[r2SCAN] MnFe2In (space group Fm-3m) (remark: not the ground state): net magnetization = 2.15 μB per atom
[HSE06@PBE] PbF4 (space group I4/mmm), under biaxial strain of +0.5% in the (001) plane: calculated min. direct gap = 4.087 eV
[r2SCAN+D4] Cs2GaCl5 (space group I4mm): ΔHf = -1.91 eV/atom
[HSE06] Hf2ZrCN2 (space group Fmmm): calculated bandgap = 0.00 eV
[HSE06] MgYSc2O (space group P4/mmm): electronic DOS in a window of about ±0.2 eV centered on the Fermi energy = 0.468 states/eV per atom
[SevenNet-0 (machine-learned potential)] Nb2IrCu (space group P4/mmm) (remark: doubtful: it relaxed to a cell whose proportions differ from the given one's by over 8%): ΔHf = -0.08 eV/atom
[PBEsol] orthorhombic VIr, [100] axis strained uniaxially by -0.5% (remark: doubtful: the average over energy may be far from the value at the Fermi level itself, and can even change the other way): electronic DOS in a window of about ±0.2 eV centered on the Fermi energy = 0.665 states/eV per atom
[vdW-DF-cx] AuCuAg (space group P3m1): ΔHf = 0.03 eV/atom
[r2SCAN] Mg3N2 (space group P6_3/mmc), under biaxial strain of -2.25% in the (0001) plane: volume per atom = 12.1 Å3/atom
[rVV10] ordered MoS0.25Te1.75 (space group P3m1): lowest zone-center optical phonon frequency (negative if imaginary) = 15.18 cm⁻¹
[PET-OMat-S (machine-learned potential)] TiTaCo2Si2 (space group Amm2), -3.6% biaxial strain in the (010) plane, other dimensions held: ΔE vs. the undeformed cell = 44.00 meV/atom, average of the two in-plane principal stresses (tension taken as positive) = -15.90 GPa
[PBEsol] Sr2BiSbO6 (space group R-3): ΔHf = -2.15 eV/atom
[HSE06] VWSi2C4 (space group P3m1), on the lattice of HfWSi2C4 (remark: without LO-TO splitting): highest-frequency Γ mode without LO–TO splitting = 731 cm⁻¹
[PBEsol] RhGaS (space group Pmn2_1): volume per atom = 15.8 Å3/atom
[BLYP] Ag3AsSe4 (space group P-43m): lowest zone-center optical phonon frequency (negative if imaginary) = 23.52 cm⁻¹
[PBEsol] wurtzite BP (space group P63mc), +2.25% biaxial strain in the (11-20) plane, other dimensions held: lowest zone-center optical phonon frequency (negative if imaginary) = 213.6 cm⁻¹
[r2SCAN+D3(BJ)-ATM] Na2SnF6 (space group P-31m) (remark: without LO-TO splitting): highest-frequency Γ mode without LO–TO splitting = 576 cm⁻¹
[PBEsol] stannite Cu2HgSiTe4 (space group I-42m), +1.6% uniaxial strain along [100]: volume per atom = 27.4 Å3/atom
[MS-PBEl] L12 TiPt3 (space group Pm-3m), P = 12 GPa: electronic DOS in a window of about ±0.2 eV centered on the Fermi energy = 0.324 states/eV per atom, Fermi-surface average of vF = 3.188 10⁵ m/s
[PBEsol] Na2TeO4 (space group I-42m): calculated bandgap = 2.80 eV
[HSE06] SrMgS2O8 (space group R-3): calculated bandgap = 8.11 eV
[r2SCAN] HfTaIn4 (space group P4/mmm), -1% biaxial strain in the (001) plane: electronic DOS in a window of about ±0.2 eV centered on the Fermi energy = 0.401 states/eV per atom, ΔE vs. the undeformed cell = 2.549 meV/atom, average of the two in-plane principal stresses (tension taken as positive) = -1.970 GPa
[HSE06+D3(BJ)] In6TeS5 (space group Cm): electron effective mass m* = 0.16 m_e
[r2SCAN] Cu3Ir4Ge2 (space group P-3m1), cell parameters taken from Cu3Co4Ge2: electronic DOS in a window of about ±0.2 eV centered on the Fermi energy = 0.445 states/eV per atom
[PBEsol] Cs2SrH4 (space group I4/mmm), cell parameters taken from Cs2CaH4: calculated min. direct gap = 2.484 eV
[SCAN+rVV10] LaPt2Ge2 (space group I4/mmm): electronic DOS in a window of about ±0.2 eV centered on the Fermi energy = 0.579 states/eV per atom
[MACE-MPA-0 (machine-learned potential)] CuHfP2 (space group P4/nmm): volume per atom = 15.1 Å3/atom
[PET-OMat-S (machine-learned potential)] antiperovskite Co4N: lowest zone-center optical phonon frequency (negative if imaginary) = 105.0 cm⁻¹
[HSE06] YbNi4Cd (space group F-43m): electronic DOS in a window of about ±0.2 eV centered on the Fermi energy = 0.556 states/eV per atom
[AM05] Au6TeO6 (space group R-3): electronic DOS in a window of about ±0.4 eV centered on the Fermi energy = 0.281 states/eV per atom
[OFR2] BaPt2Zn2 (space group I4/mmm), +3.38% [100]/[001] shear strain: calculated bandgap = 0.00 eV
[LDA] ordered RhIn0.2Al0.8 (space group P4/mmm) (remark: doubtful: it includes the strain energy of another functional's geometry): ΔHf = -0.95 eV/atom